Calculated properties

Within transition-state theory on r²SCAN+rVV10 (no better than guessing on published processes), the initial uptake of methoxo(methyl)bis(methylcyclopentadienyl)hafnium with no inhibitor on bare Cu(111) versus methylated amorphous SiO2 (SiOCH model) with 2.8 Si-CH3 per nm² and 1.4 OH per nm² (precursor at 10 Pa) (remark: this method missed its lab check on sticking probabilities; first steps on ideal surfaces, not a film's selectivity; one patch of a glass that a learned potential made; the limits are for a further step that takes 1 s or no time; the slab may have a lower form; this approach missed its lab check on selectivity; uptake on Cu(111) may be too high) is found to have a lower bound on log10 of the ratio of uptake rates, Cu(111) to SiOCH, at 150 °C of -2.7, a lower bound on log10 of the ratio of uptake rates, Cu(111) to SiOCH, at 250 °C of -2.3, a lower bound on log10 of the ratio of uptake rates, Cu(111) to SiOCH, at 350 °C of -1.7, an upper limit of the log10 uptake-rate ratio Cu(111)/SiOCH at 150 °C of 2.4, an upper limit of the log10 uptake-rate ratio Cu(111)/SiOCH at 250 °C of 2.7 and an upper limit of the log10 uptake-rate ratio Cu(111)/SiOCH at 350 °C of 2.5. The band of the Si-Si stretch of SiH3 bonded to Si (mixed with the Ge-Si stretch of SiH2 bonded to Ge and Si; one mode per cell) at the reacting site after the step Si2H6(g) → Si2H5* + H* (at two bonded surface atoms (bare Ge and bare Ge)) on otherwise hydrogen-covered silicon (110) face (1.3 nm² cell) was studied in PBEsol (remark: the product may have lower forms), where its ν̃_harm equals 437 cm^-1. The carbon-vacancy pair (C_Al–V_Al) in α-Al2O3 (charge +2, spin 2, about C1 symmetry, nucleus: O with 3 Al at 1.89 to 1.98 Å, with the most spin, mean of 2 alike) was studied in HSE06 (remark: the ground state is unsure), where its l = 1 component of the spin population in the atom's PAW sphere equals 0.645 electrons. the breaking of the Si-N bond by HF2⁻(aq) in SiN_x modeled as the cluster Si(NH2)2F-NHSiH3 (1 further explicit water, etchant at 1 mol/L, associative path) was studied in DLPNO-CCSD(T)/CBS//B3LYP-D4 plus ωB97M-V/SMD solvation (remark: this method missed its lab check; probably overstates the barrier, as another protonated group would leave first; with so few waters the separated reactants lie too high, so the etchant seems too reactive; ωB97M-V's Si-N barriers are far below those from measured etch rates), where its activation free energy at 25 °C (largest rise from the reactants or any earlier minimum) equals 51.2 kJ mol⁻¹ and its log10 of the Eyring rate constant per bond (s⁻¹) at 25 °C and 1 M etchant equals 3.8.